First-principles data

Si0.5Ge0.5(100)-p(2×2) (clean, asymmetric-dimer model), surface Ge atom (bonded to Si and 3 Ge, and to W of the adsorbate; 1.7 Å below the adsorbate-free surface's top heavy atom) beside reacted WF6 (split into F5W (on Ge and Si) and F (on Si)), adsorbed at an areal density of 0.82/nm²
functional: r2SCAN+rVV10
remark: one random arrangement of the alloy; other products may be lower
bond length Ge-Si: 2.43 Å
shortest bond length Ge-Ge: 2.47 Å
longest bond length Ge-Ge: 2.51 Å
bond length Ge-W (to the adsorbate): 2.91 Å